Simulation summary

compound; symmetry; system; theory; remark; result
zinc-blende ZnS; F-43m; electrons; r2SCAN with spin–orbit coupling; -; "thermopower at 300 K for a doping level of 1e+19 cm⁻³ -116 μV/K; thermopower at 300 K for a doping level of 1e+20 cm⁻³ -31 μV/K"
Mg2Si5N8; Cc; holes; HSE06 with spin–orbit coupling; -; "thermopower at 300 K for a doping level of 1e+18 cm⁻³ 678 μV/K; thermopower at 300 K for a doping level of 1e+19 cm⁻³ 479 μV/K; thermopower at 300 K for a doping level of 1e+20 cm⁻³ 284 μV/K; thermopower at 300 K for a doping level of 1e+21 cm⁻³ 106 μV/K"
α-bismuth tetratitanate; -; p-type transport; r2SCAN with spin–orbit coupling; -; "thermopower at 300 K for a doping level of 1e+18 cm⁻³ 644 μV/K; thermopower at 300 K for a doping level of 1e+19 cm⁻³ 445 μV/K; thermopower at 300 K for a doping level of 1e+20 cm⁻³ 247 μV/K; thermopower at 300 K for a doping level of 1e+21 cm⁻³ 67 μV/K"
CuAlSeS; Cc; p-type transport; HSE06 with spin–orbit coupling; -; "thermopower at 300 K for a doping level of 1e+18 cm⁻³ 481 μV/K; thermopower at 300 K for a doping level of 1e+19 cm⁻³ 288 μV/K; thermopower at 300 K for a doping level of 1e+20 cm⁻³ 132 μV/K; thermopower at 300 K for a doping level of 1e+21 cm⁻³ 76 μV/K"
CaGa2; P63/mmc; negative charge carriers (e⁻); r2SCAN with spin–orbit coupling; The undoped crystal's own electrons and holes change the coefficient by 10 μV/K or more up to 10²¹ per cm³ at 300 K, up to 10²¹ at 600 K and up to 10²¹ at 900 K, and the second set's often at heavier doping and lower temperature too. Those values hang on the overlap, and on giving electrons and holes the same relaxation time. r2SCAN can close a real gap. HSE06 gives these bands no gap; "thermopower at 300 K for a doping level of 1e+18 cm⁻³ -12 μV/K; thermopower at 300 K for a doping level of 1e+19 cm⁻³ -13 μV/K; thermopower at 300 K for a doping level of 1e+20 cm⁻³ -14 μV/K; thermopower at 300 K for a doping level of 1e+21 cm⁻³ -23 μV/K"
β-hafnium nitride bromide; -; p-type transport; r2SCAN with spin–orbit coupling; -; "thermopower at 300 K for a doping level of 1e+18 cm⁻³ 519 μV/K; thermopower at 300 K for a doping level of 1e+19 cm⁻³ 323 μV/K; thermopower at 300 K for a doping level of 1e+20 cm⁻³ 140 μV/K; thermopower at 300 K for a doping level of 1e+21 cm⁻³ 35 μV/K"
LiDyGe; P-62m; electrons; DFT-HSE06; -; "thermopower at 300 K for a doping level of 1e+18 cm⁻³ -35 μV/K; thermopower at 300 K for a doping level of 1e+19 cm⁻³ -37 μV/K; thermopower at 300 K for a doping level of 1e+20 cm⁻³ -40 μV/K; thermopower at 300 K for a doping level of 1e+21 cm⁻³ -11 μV/K"
Ba5Sb2OSe; P4/mmm; negative charge carriers (e⁻); r2SCAN with spin–orbit coupling; The undoped crystal's own electrons and holes change the coefficient by 10 μV/K or more up to 10¹⁸ per cm³ at 900 K, and the second set's often at heavier doping and lower temperature too. Those values hang on the gap, and on giving electrons and holes the same relaxation time. r2SCAN usually makes a gap too narrow. HSE06 gives these bands a gap of 0.94 eV; "thermopower at 300 K for a doping level of 1e+18 cm⁻³ -350 μV/K; thermopower at 300 K for a doping level of 1e+19 cm⁻³ -167 μV/K; thermopower at 300 K for a doping level of 1e+20 cm⁻³ -48 μV/K; thermopower at 300 K for a doping level of 1e+21 cm⁻³ -45 μV/K"
BaBe2(BO3)2; Fddd; p-type transport; HSE06 with spin–orbit coupling; -; "thermopower at 300 K for a doping level of 1e+18 cm⁻³ 654 μV/K; thermopower at 300 K for a doping level of 1e+19 cm⁻³ 457 μV/K; thermopower at 300 K for a doping level of 1e+20 cm⁻³ 266 μV/K; thermopower at 300 K for a doping level of 1e+21 cm⁻³ 114 μV/K"
N2H9InP2O8; Fdd2; p-type transport; HSE06 with spin–orbit coupling; The holes are so heavy that they may hop rather than move in bands, which the calculation assumes; "thermopower at 300 K for a doping level of 1e+18 cm⁻³ 786 μV/K; thermopower at 300 K for a doping level of 1e+19 cm⁻³ 587 μV/K; thermopower at 300 K for a doping level of 1e+20 cm⁻³ 388 μV/K; thermopower at 300 K for a doping level of 1e+21 cm⁻³ 184 μV/K"
chalcopyrite MgSnAs2; I-42d; p-type transport; r2SCAN with spin–orbit coupling; The undoped crystal's own electrons and holes change the coefficient by 10 μV/K or more up to 10¹⁸ per cm³ at 900 K, and the second set's often at heavier doping and lower temperature too. Those values hang on the gap, and on giving electrons and holes the same relaxation time. r2SCAN usually makes a gap too narrow. HSE06 gives these bands a gap of 1.25 eV; "thermopower at 300 K for a doping level of 1e+18 cm⁻³ 448 μV/K; thermopower at 300 K for a doping level of 1e+19 cm⁻³ 267 μV/K; thermopower at 300 K for a doping level of 1e+20 cm⁻³ 130 μV/K; thermopower at 300 K for a doping level of 1e+21 cm⁻³ 49 μV/K"
Bi4V2O11; P-1; p-type transport; r2SCAN with spin–orbit coupling; -; "thermopower at 300 K for a doping level of 1e+18 cm⁻³ 661 μV/K; thermopower at 300 K for a doping level of 1e+19 cm⁻³ 463 μV/K; thermopower at 300 K for a doping level of 1e+20 cm⁻³ 269 μV/K; thermopower at 300 K for a doping level of 1e+21 cm⁻³ 102 μV/K"
CuGa3P2Se2; P-4m2; p-type transport; r2SCAN with spin–orbit coupling; The undoped crystal's own electrons and holes change the coefficient by 10 μV/K or more up to 10¹⁹ per cm³ at 900 K, and the second set's often at heavier doping and lower temperature too. Those values hang on the gap, and on giving electrons and holes the same relaxation time. r2SCAN usually makes a gap too narrow. HSE06 gives these bands a gap of 1.53 eV; "thermopower at 300 K for a doping level of 1e+18 cm⁻³ 557 μV/K; thermopower at 300 K for a doping level of 1e+19 cm⁻³ 362 μV/K; thermopower at 300 K for a doping level of 1e+20 cm⁻³ 187 μV/K; thermopower at 300 K for a doping level of 1e+21 cm⁻³ 79 μV/K"
BiCuZrS4; Imma; p-type transport; HSE06 with spin–orbit coupling; -; "thermopower at 300 K for a doping level of 1e+18 cm⁻³ 482 μV/K; thermopower at 300 K for a doping level of 1e+19 cm⁻³ 293 μV/K; thermopower at 300 K for a doping level of 1e+20 cm⁻³ 135 μV/K; thermopower at 300 K for a doping level of 1e+21 cm⁻³ 45 μV/K"
BaSnGeO5; C2/c; holes; HSE06 with spin–orbit coupling; -; "thermopower at 300 K for a doping level of 1e+18 cm⁻³ 703 μV/K; thermopower at 300 K for a doping level of 1e+19 cm⁻³ 505 μV/K; thermopower at 300 K for a doping level of 1e+20 cm⁻³ 307 μV/K; thermopower at 300 K for a doping level of 1e+21 cm⁻³ 113 μV/K"
SrSn3Te4; P4/mmm; p-type transport; HSE06 with spin–orbit coupling; -; "thermopower at 300 K for a doping level of 1e+18 cm⁻³ 250 μV/K; thermopower at 300 K for a doping level of 1e+19 cm⁻³ 171 μV/K; thermopower at 300 K for a doping level of 1e+20 cm⁻³ 73 μV/K; thermopower at 300 K for a doping level of 1e+21 cm⁻³ 33 μV/K"